Computed values

## InTlS2-III
r²SCAN results
net spin moment: 0.0 μB/atom

## BiAsTeSe2 [R3m]
r2SCAN+rVV10 results
net spin moment: 0.0 μB/atom

## MoHfSb4 [#8]
HSE06 results
net spin moment: 0.0 μB/atom

## HfTlRbSe3 [#11]
r2SCAN+rVV10 results
net spin moment: 0.0 μB/atom

## CsSbO3 [#227]
r2SCAN+rVV10 results
net spin moment: 0.0 μB/atom

## Al3Ca2Li [#166]
r²SCAN results
net spin moment: 0.0 μB/atom

## SnAuY2 [#38]
r2SCAN+rVV10 results
net spin moment: 0.0 μB/atom

## Mn8H5 [P-3m1]
r²SCAN results
net spin moment: 0.0 μB/atom

## FeSr3Si2O8 [#26]
r2SCAN+U results
net spin moment: 0.0 μB/atom

## Hf3LiS6 [#164]
r2SCAN+rVV10 results
net spin moment: 0.0 μB/atom

## Zn4B6O13 [#217]
r²SCAN results
net spin moment: 0.0 μB/atom

## BaB2F8 [#12]
rev-vdW-DF2 results
net spin moment: 0.0 μB/atom

## FeGe3 [#2]
r²SCAN results
net spin moment: 0.0 μB/atom

## HgMg2S3 [#36]
r2SCAN+rVV10 results
net spin moment: 0.0 μB/atom

## Ho2CF2 [#164]
rev-vdW-DF2 results
remark: 4f moments left out
net spin moment: 0.0 μB/atom

## Sn4Pd3 [#12]
PBEsol results
net spin moment: 0.0 μB/atom

## Sc5Sb4Se [#71]
r2SCAN+rVV10 results
net spin moment: 0.0 μB/atom

## AlPd4 [#198]
r²SCAN results
net spin moment: 0.0 μB/atom

## D0a Ni3Ta
r²SCAN results
net spin moment: 0.0 μB/atom

## Ni6MgPr12 [#204]
r²SCAN results
remark: 4f moments left out
net spin moment: 0.0 μB/atom

## AuSiP [#160]
r2SCAN+rVV10 results
net spin moment: 0.0 μB/atom

## Pd3Te4 [C2/m]
r²SCAN results
net spin moment: 0.0 μB/atom

## MoMg3O6 [#148]
HSE06 results
net spin moment: 0.0 μB/atom

## CrGdTeO6 [#163]
r2SCAN+U results
net spin moment: 0.0 μB/atom